At the r²SCAN level, Rh1 S12 Ti6 (C2/m, monoclinic) (remark: metallic, and in good metals electrons carry most of the heat) shows a bulk-to-shear modulus ratio of 1.44, a longitudinal wave speed cL of 5.81 km/s, a speed of sound (transverse waves) of 3.49 km/s, a vm of 3.86 km/s, a θD of 437 K and a minimal lattice thermal conductivity (k_min) of 1.0 W/(m K). At the r²SCAN level, Al1 F5 Pb1 (I4/m, tetragonal) shows a hole effective mass mh* in the (001) plane of 23 mₑ and a mh* (∥ c) of 2.2 mₑ. According to r²SCAN, As1 Ge2 Rh3 Sc3 (P6̄2m, hexagonal) has a Sc 3d PDOS at EF (states/eV/Sc atom) of 0.41, a Rh 4d PDOS at EF (states/eV/Rh atom) of 0.50, a Ge 4s PDOS at EF (states/eV/Ge atom) of 0.029, a Ge 4p PDOS at EF (states/eV/Ge atom) of 0.10, an As 4s PDOS at EF (states/eV/As atom) of 0.016 and an As 4p PDOS at EF (states/eV/As atom) of 0.32. At the r²SCAN+SOC level, C₁₁H₁₉N₃O₆ (P1̄, triclinic) shows a r²SCAN bandgap including SOC of 3.45 eV. According to r²SCAN, A15 Zr₃Sn has an occupation n_4d per Zr atom of 3.1, an EF-referenced center of mass of the occupied Zr 4d partial DOS of -1.51 eV, an occupation n_5s per Sn atom of 1.3, an EF-referenced center of mass of the occupied Sn 5s partial DOS of -8.11 eV, an occupation n_5p per Sn atom of 3.1 and an EF-referenced center of mass of the occupied Sn 5p partial DOS of -2.94 eV. According to r²SCAN, Ti4Co5Ga (P4/mmm) has a color coordinate L* of 76, a color coordinate a* of 0.00, a b* value of -3 and a chroma in the CIE L*a*b* colour space of 3. At the r²SCAN+rVV10 shifted to the HSE06 gap level, C10H12N6O (C2/c) shows a RI at 589 nm (8° from the c axis) of 1.51, a nb(589 nm) of 1.97 and a n(589 nm) nearly ⊥ bc of 2.19. At the r²SCAN level, B1 Nb1 Pd1 (Cmcm, orthorhombic) shows a mean imaginary part of the interband dielectric function from 800 to 2500 nm of 31. According to r²SCAN, Fe1 Hf2 Zn1 (P4/mmm, tetragonal) has a color coordinate L* of 73, a color coordinate a* of 2, a b* value of -3 and a chroma in the CIE L*a*b* colour space of 4. According to r²SCAN+rVV10, Cs8 In2 O7 (P2₁/c, monoclinic) has an elastic stiffness C11 of 68.1 GPa, an elastic stiffness C12 of 24.2 GPa, an elastic stiffness C13 of 21.4 GPa, an elastic stiffness C22 of 57.1 GPa, an elastic stiffness C23 of 24.6 GPa and an elastic stiffness C33 of 48.9 GPa. According to r²SCAN+rVV10, HfGeS3 (Pnma) has a B0 of 28 GPa. At the r²SCAN shifted to the HSE06 gap+SOC level, Bi2 Ge2 S5 (P3̄m1, trigonal) shows a calculated absorption onset relative to the band gap of 0.16 eV, a threshold energy for direct absorption of 10 per micrometer of 1.38 eV, a linear absorption coefficient (direct transitions, 589 nm) of 42 per μm and an ideal solar conversion efficiency of a 0.5 micron thick PV cell without phonon-assisted absorption of 18.6 %. At the r²SCAN level, Ca2 Ga4 Ni1 Zn3 (P4̄m2, tetragonal) shows a Ni–Ga nearest-neighbor distance of 2.44 Å, a Zn–Ga nearest-neighbor distance of 2.44 Å and a Ca–Zn nearest-neighbor distance of 3.19 Å. At the r²SCAN+U level, Ac1 Mo2 O8 Pa1 (I4̄, tetragonal) shows a principal EFG component Vzz at the Ac site of -10.3 ×10²¹ V/m² and an EFG asymmetry parameter η at the Ac site of 0.00. At the r²SCAN level, Cu1 Hf1 Li1 Se3 (P2₁/m, monoclinic) shows a volume per atom of 20.8 Å3/atom. At the r²SCAN+SOC level, C₁₂H₁₀Br₃N₃O₂ (P1̄, triclinic) shows a spin splitting of the valence band of 0.00 meV, a valence-band spin-splitting coefficient α of 0.00 eV Å, a spin-orbit-induced spin splitting in the conduction band of 0.00 meV and a spin-splitting strength α in the conduction band of 0.00 eV Å. At the r²SCAN level, Ba2 In1 Mg1 (Cmcm, orthorhombic) shows a Mg–In nearest-neighbor distance of 2.98 Å and a Ba–In nearest-neighbor distance of 3.73 Å. At the r²SCAN+rVV10 level, Cl4 F2 Os1 Tl2 (C2/m, monoclinic) shows an occupation n_6s per Tl atom of 1.9, a DOS-weighted average of E − E_VBM over occupied Tl 6s states of -3.92 eV, an occupation n_6p per Tl atom of 0.5, a DOS-weighted average of E − E_VBM over occupied Tl 6p states of -3.81 eV, an occupation n_5d per Os atom of 5.8 and a DOS-weighted average of E − E_VBM over occupied Os 5d states of -3.55 eV. According to r²SCAN+rVV10, Br8 Ga2 Pd1 (C2/m, monoclinic) has a hole effective mass mh* at 8° to the [101̄] axis of 3.9 mₑ and an effective hole mass at right angles to that direction of 14 mₑ. According to r²SCAN, Ca1 Cu1 Ni1 Zn1 (R3m, rhombohedral) has an absolute value of the nuclear quadrupole coupling constant of nickel of 12.2 MHz, a highest Ni NQR frequency of 6.11 MHz, a principal EFG component Vzz at the Cu site of 5.82 ×10²¹ V/m², an EFG asymmetry parameter η at the Cu site of 0.00, an absolute value of the nuclear quadrupole coupling constant of copper of 31.0 MHz and a highest Cu NQR frequency of 15.5 MHz. According to r²SCAN+rVV10 shifted to the HSE06 gap, C₁₄H₂₀N₆NiS₄ (P1̄, triclinic) has a n(0) of 1.90, a clamped-ion dielectric permittivity ε(∞) of 3.60, a refractive index at a wavelength of 589 nm of 2.06, a Δn(λ → ∞) of 0.492, an optical birefringence at 589 nm of 0.719 and a threshold energy for direct absorption of 1 per micrometer of 2.38 eV. At the r²SCAN+rVV10 level, Bi2 Ni1 Sr1 (C2/m, monoclinic) shows an ε1 at 633 nm of -7.4 and an Im(ε) at 633 nm of 7.6. At the r²SCAN+rVV10 shifted to the HSE06 gap level, Ag3SbSe2S2 (C2) shows a n(0) of 3.01, a clamped-ion dielectric permittivity ε(∞) of 9.08, a refractive index at a wavelength of 589 nm of 3.41, a Δn(λ → ∞) of 0.240, an optical birefringence at 589 nm of 0.304 and a threshold energy for direct absorption of 1 per micrometer of 1.11 eV. At the r²SCAN level, Ba5SrAu4 (C2/m) shows an elastic stiffness C11 of 39.6 GPa, an elastic stiffness C12 of 10.7 GPa, an elastic stiffness C13 of 11.5 GPa, an elastic stiffness C22 of 33.9 GPa, an elastic stiffness C23 of 15.7 GPa and an elastic stiffness C33 of 26.4 GPa. According to r²SCAN, Ni3 Zn1 Zr2 (P6₃/mmc, hexagonal) has an ε1 at 633 nm of -5.6 and an Im(ε) at 633 nm of 31. At the r²SCAN level, La6 N1 O1 Si2 (Fm3̄m, cubic) shows an occupation n_2p per O atom of 4.6, an EF-referenced center of mass of the occupied O 2p partial DOS of -5.62 eV, an occupation n_2p per N atom of 3.8 and an EF-referenced center of mass of the occupied N 2p partial DOS of -3.43 eV. At the r²SCAN+U level, B4 Ni7 O16 U1 (Pnnm, orthorhombic) shows a VB1–VB2 splitting in the spin channel of the VBM of 0.01 eV. At the r²SCAN+SOC level, CsKCdCl4 (P21/m) shows a spin splitting of the valence band of 0.00 meV, a valence-band spin-splitting coefficient α of 0.00 eV Å, a spin-orbit-induced spin splitting in the conduction band of 0.00 meV and a spin-splitting strength α in the conduction band of 0.00 eV Å. According to r²SCAN+rVV10, NbVCTe2 (P3m1) has an occupation n_4d per Nb atom of 4.2, an occupation n_3d per V atom of 3.9, an EF-referenced center of mass of the occupied V 3d partial DOS of -2.49 eV, an occupation n_2p per C atom of 3.3, an EF-referenced center of mass of the occupied C 2p partial DOS of -4.20 eV and an occupation n_5s per Te atom of 1.8. At the r²SCAN+rVV10 level, I3 Na1 Sr1 (P6̄, hexagonal) shows an occupation n_5p per I atom of 5.7 and a DOS-weighted average of E − E_VBM over occupied I 5p states of -1.10 eV. At the r²SCAN level, DyIrSi (Pnma) shows an Ir–Si nearest-neighbor distance of 2.46 Å and a Dy–Si nearest-neighbor distance of 2.94 Å. According to r²SCAN shifted to the HSE06 gap, Cr1 Cu1 Hf1 S4 (P2, monoclinic) has a calculated absorption onset relative to the band gap of 0.22 eV, a threshold energy for direct absorption of 10 per micrometer of 2.12 eV, a linear absorption coefficient (direct transitions, 589 nm) of 8.5 per μm and an ideal solar conversion efficiency of a 0.5 micron thick PV cell without phonon-assisted absorption of 23.0 %.